LaCrTeO6 [P-31c], (0001) surface, ending in half a plane of La over 3 O
functional: r²SCAN+U
surface energy: 1.4 J/m²

indium arsenide, point defect F_As
functional: r²SCAN+rVV10 with HSE06 band edges
remark: further charges may be stable
transition level above valence band (+2/0): 0.30 eV
transition level below conduction band (+2/0): 0.13 eV

La3Mo4O16F [P-1], point defect Mg_La, site multiplicity 2, Wyckoff letter i, coordinates 0.22, 0.72, 0.38
functional: r²SCAN with HSE06 band edges
remark: further charges may be stable
unpaired electrons (charge 0): 1
unpaired electrons (charge -1): 0.00

ZnBeSe2 [Cm], (010) facet, ZnBeSe2-terminated, with ZnBeSe2 beneath
functional: r2SCAN meta-GGA
surface energy: 0.5 J/m²

K2GeSe3 [P-1], small electron polaron
functional: r²SCAN+rVV10
trapping energy: 0.30 eV
level below conduction band: 1.04 eV
distortion energy: 0.74 eV
hopping barrier: 0.21 eV

delafossite copper scandium oxide [R-3m], point defect Cu_i, growth conditions most conducive to defect formation
functional: r²SCAN with HSE06 band edges
formation energy with Fermi level at valence band top (charge +1): 0.43 eV
formation energy with Fermi level at valence band top (charge 0): 3.06 eV
formation energy with Fermi level at valence band top (charge -1): 5.99 eV

Mg2In2Se5 [P-3m1], Mg-site vanadium
functional: r²SCAN+rVV10 with HSE06 band edges
transition level above valence band (+2/+1): 0.22 eV
transition level below conduction band (+2/+1): 1.22 eV
transition level above valence band (+1/0): 1.02 eV
transition level below conduction band (+1/0): 0.43 eV

ZrVSi [P4/nmm], neutral V vacancy, V-rich
functional: r2SCAN meta-GGA
unrelaxed formation energy: 3.04 eV
change of net moment: 1.3 μB